compound	functional	remark	result
a single Pt adatom on Cu(110) under 1.5% of biaxial compression	PBEsol	not checked against measurements	Ea for hopping along the fast-diffusion direction 0.511 eV; Ea for hopping along the second-fastest diffusion direction 2.132 eV; Ea (exchange mechanism, adatom with surface atom) 0.257 eV
a single Sb adatom on W(100)	RPBE	the same calculation in r2SCAN+rVV10 missed its lab check on barriers	Ea for hopping along the fast-diffusion direction 1.041 eV; Ea for hopping along the second-fastest diffusion direction 1.214 eV